DFT results

We ran HSE06 hybrid DFT on SrLa2Cu6 in P6/mmm and found that its calculated E_gap is 0.0 eV.